Simulation summary

crystal; symmetry; system; observed; theory; remark; result
Ag₃Pd; Pm-3m; cell parameters taken from Ag₃Cu; -; r²SCAN; doubtful; "DOS near E_F (about ±0.2 eV) 0.242 states/eV per atom; Fermi-surface average of v_F 10.01 10⁵ m/s"
CuAlSeS; Pm; -; -; optB88-vdW; -; electron band mass 0.69 m₀
6H-zinc sulfide; -; pressurized to 1.5 GPa; ZnS (6H, P63mc) at ambient pressure: band gap = 3.84 eV; HSE06; -; theoretical E_g (direct) 3.407 eV
BaIrZn₃; I4mm; -; -; r2SCAN+SOC; -; volume 21.8 A^3/atom
Ta2CrIr; P4/mmm; -2.4% biaxial strain in the (001) plane; -; LAK; -; "DOS near E_F (about ±0.2 eV) 0.657 states/eV per atom; Fermi-surface average of v_F 3.685 10⁵ m/s; E_strain 16.99 meV/atom; half-trace of the in-plane stress tensor (compression negative) -6.304 GPa"
TiMnSn₂O₈; Immm; -; -; r²SCAN; -; "ρ 5.911 g cm⁻³; nearest-neighbor distance averaged over all atoms 1.942 Å; cell length a 6.128 Å; unit-cell parameter b 6.525 Å; c 6.579 Å; average of the 6 shortest interatomic distances from the Mn site 1.923 Å"
LuSbO4; I41/a; -; -; PET-OMat-S+D3(BJ) (machine-learned potential); -; volume 12.0 A^3/atom
NaTlFe2S4; C2; -; -; PBEsol; -; lowest Γ-point phonon frequency excluding acoustic modes (imaginary reported as negative) 35.13 cm-1
MgSn₄SeTe₄; I4mm; -; -; PBEsol; without LO-TO splitting; highest Γ-point phonon frequency 196 cm-1
MgYSc2O; P4/mmm; -; -; MACE-MPA-0 (machine-learned potential); -; formation energy per atom -1.27 eV per atom
RbKZnSn; P21/m; -; -; HSE06; without LO-TO splitting; highest Γ-point phonon frequency 231 cm-1
thallium(I) orthovanadate (Tl₃VO₄); Imm2; +1.5% strain applied along the [100] axis; -; G0W0+BSE; -; "binding energy of the lowest Q = 0 exciton 0.480 eV; lowest bright exciton energy 3.336 eV; refractive index at 589 nm including excitonic effects 2.512"
cesium tetrafluoroaluminate (CsAlF₄); P4/mmm; -; -; PET-MAD-S 1.6 (machine-learned potential); -; lowest Γ-point phonon frequency excluding acoustic modes (imaginary reported as negative) 79.46 cm-1
Cd₂SnSe₄; I-42m; -; -; PET-OMat-S (machine-learned potential); -; volume 31.2 A^3/atom
Hf2GaN; P63/mmc; +1% uniaxial strain along [1-100]; -; HSE06; -; volume 15.5 A^3/atom
LaPd₂Al₃; P6/mmm; -; -; HSE06; doubtful: it includes the strain energy of another functional's geometry; formation energy per atom -1.00 eV per atom
IrGa2; Immm; on the lattice of IrAl2; -; r2SCAN-L; -; "DOS near E_F (about ±0.2 eV) 0.209 states/eV per atom; Fermi-surface average of v_F 7.385 10⁵ m/s"
TaNbPt₁₀; C2/m; -; -; r2SCAN+SOC; doubtful: it includes the strain energy of another functional's geometry; E_mix (ref. NbPt₅ and TaPt₅, both Cmmm) -0.016 meV/atom
SrSn₄Se₅; Immm; -3% strain applied along the [010] axis; -; PBEsol; -; volume 26.5 A^3/atom
Nb₅Ir; Cmmm; -; -; WC; -; DOS near E_F (about ±0.2 eV) 0.743 states/eV per atom
CoPt₃Al₄; R3; pressurized to 6 GPa; -; PBEsol; -; DOS near E_F (about ±0.2 eV) 0.588 states/eV per atom
Ag2ZnSiSe4; Pmn21; -; -; r²SCAN; -; "ρ 5.378 g cm⁻³; nearest-neighbor distance averaged over all atoms 2.386 Å; cell length a 7.756 Å; unit-cell parameter b 7.343 Å; c 6.778 Å; mean Se–neighbor distance (4 nearest neighbors) 2.519 Å"
HfIr₂Pt; Cmmm; -; -; SevenNet-0 (machine-learned potential); -; volume 15.8 A^3/atom
ScInN2; R-3m; -; -; PET-OMAD-S (machine-learned potential); -; volume 11.8 A^3/atom